Simulation summary

Q: What does r2SCAN + spin-orbit coupling give for holes in PtHg4 [Im-3m] (remark: The undoped crystal's own electrons and holes change the coefficient by 10 μV/K or more up to 10²¹ per cm³ at 300 K, up to 10²¹ at 600 K and up to 10²¹ at 900 K, and the second set's often at heavier doping and lower temperature too. Those values hang on the overlap, and on giving electrons and holes the same relaxation time. HSE06 gives these bands no gap)?
A: The S at carrier concentration 1e+18 cm⁻³ and T = 300 K is 18 μV/K, the S at carrier concentration 1e+19 cm⁻³ and T = 300 K is 18 μV/K, the S at carrier concentration 1e+20 cm⁻³ and T = 300 K is 18 μV/K and the S at carrier concentration 1e+21 cm⁻³ and T = 300 K is 12 μV/K.

Task: estimate the HSE06 + spin-orbit coupling result for hole carriers in CaSn2O3 [Pnma].
Answer: S at carrier concentration 1e+18 cm⁻³ and T = 300 K 608 μV/K, S at carrier concentration 1e+19 cm⁻³ and T = 300 K 410 μV/K, S at carrier concentration 1e+20 cm⁻³ and T = 300 K 217 μV/K and S at carrier concentration 1e+21 cm⁻³ and T = 300 K 64 μV/K

Q: What does r2SCAN + spin-orbit coupling give for hole carriers in SrAg2Se2 [P-3m1] (remark: The undoped crystal's own electrons and holes change the coefficient by 10 μV/K or more up to 10¹⁸ per cm³ at 900 K, and the second set's often at heavier doping and lower temperature too. Those values hang on the gap, and on giving electrons and holes the same relaxation time. r2SCAN usually makes a gap too narrow. HSE06 gives these bands a gap of 1.39 eV)?
A: The S at carrier concentration 1e+18 cm⁻³ and T = 300 K is 444 μV/K, the S at carrier concentration 1e+19 cm⁻³ and T = 300 K is 264 μV/K, the S at carrier concentration 1e+20 cm⁻³ and T = 300 K is 152 μV/K and the S at carrier concentration 1e+21 cm⁻³ and T = 300 K is 64 μV/K.

Q: What does HSE06 + spin-orbit coupling give for holes in Ba3Mg2Cu2Sb4 [P-3m1]?
A: The S at carrier concentration 1e+18 cm⁻³ and T = 300 K is 313 μV/K, the S at carrier concentration 1e+19 cm⁻³ and T = 300 K is 136 μV/K and the S at carrier concentration 1e+20 cm⁻³ and T = 300 K is 35 μV/K.